Computed values

We ran rev-vdW-DF2 on the band of the symmetric Mo-O stretch of OH bonded to Mo (mixed with the motion of the slab's own bonds; one mode per cell) at the reacting site after the step O-MoCl3(OH)* + H2O → O-MoCl2(OH)2* + HCl (earlier: MoCl5 binds at O-H and loses Cl as HCl, then H2O replaces the grafted group's Cl with OH, releasing HCl) on α-cristobalite SiO$_2$(101) with a single-silanol density of 4.9 nm⁻² (simulation cell of 1.6 nm²) (remark: such values missed their lab check in r2SCAN+rVV10; the product may have lower forms; less sure, as it couples to atoms that were held) and found that its harmonic frequency ω is 705 cm⁻¹. When a gain peak (mostly the antisymmetric N-H stretch of weakly hydrogen-bonded NH2 bonded to Hf and Si) in the infrared difference spectrum (after less before, reacting groups only, field normal to the surface, 20 cm-1 line width) of the step N-H* + HfCl4 → N-HfCl3* + HCl on Si$_3$N$_4$ (amorphous, surface NH$_2$: 4.3 nm⁻², surface NH: 4.3 nm⁻²) (simulation cell of 1.2 nm²) is calculated with r2SCAN+rVV10 (remark: such values missed their lab check in r2SCAN+rVV10; one small patch, and a learned potential made the glass; the product may have lower forms), the harmonic frequency ω is 3533 cm⁻¹. When the band of the symmetric Ru-O stretch of O bonded to Al and three Ru (one mode per cell) at the reacting site after the step AlMe3 → AlMe2* + Me* on ruthenium(0001) carrying a quarter monolayer of oxygen in hcp hollows, (2×2) (simulation cell of 1.0 nm²) is calculated with rev-vdW-DF2 (remark: such values missed their lab check in r2SCAN+rVV10; the product may have lower forms), the harmonic frequency ω is 424 cm⁻¹. We ran RPBE on Cl on S's site next to N on S's site in 2H-MoS2 (P63/mmc) (2H polytype, at the measured lattice, charge -1, Cs symmetry, local vibrational mode: the 3rd highest of 4) and found that its harmonic frequency ω is 536 cm⁻¹.